Computed values

Calculations on Ir5 Mg1 Sc6 (No. 12) with DFT-HSE06 yield a density of states within about 0.4 eV of the Fermi energy of 0.284 states/eV per atom. With AM05, we obtain for F_{O} (site 2 of 4) in Ba2 Co1 O7 Si2 (No. 15) (1 in 28) (remark: doubtful) a calculated max. energy gap near E_F of 0.258 eV. With DFT-PBEsol, we obtain for the (110) surface of Pt8 Ta1 (No. 139) (11.8 Å film) a surface energy σ of 2.06 J/m². With HISS+SOC, we obtain for the (100) surface of barium thioaluminate (BaAl2S4) (No. 125) (11.5 Å film) an electron affinity χ of 2.35 eV. With DFT-r2SCAN, we obtain for the (100) surface of Mn2 N1 P1 Y1 (No. 63) (3.6 Å film) a surface energy σ of 1.51 J/m². Calculations on Al1 As2 B1 (No. 160) with HISS yield a calculated lowest direct bandgap of 1.743 eV. With DFT-HSE06, we obtain for V_{In}^{0} (12-fold site) in Ca3 Ge2 In4 (No. 157) (27-atom cell) a density of states within about 0.4 eV of the Fermi energy of 0.266 states/eV per atom. With DFT-r2SCAN, we obtain for Au substituting for Ag (site 2 of 2) in AgAl5 (P3m1) (1 in 8) a density of states within about 0.4 eV of the Fermi energy of 0.343 states/eV per atom.